Computed values

At the HSE06 on r2SCAN+rVV10 geometries level, the AbC AcB antiparallel stacking of bilayer CdI2-type CaCl2 (stacking written from the bottom layer up, anion sites capitalized) (remark: not checked against measurements) shows an avg. ESP at upper-layer atoms minus avg. ESP at lower-layer atoms of -64.3 mV.

According to HSE06 on r2SCAN+rVV10 geometries, a bilayer of BiTeI (I-Bi-Te from the bottom) on BiTeI (Te-Bi-I from the bottom) in AbC AcB stacking (stacking written from the bottom layer up, anion sites capitalized) (remark: not checked against measurements) has an avg. ESP at upper-layer atoms minus avg. ESP at lower-layer atoms of 3.9 mV.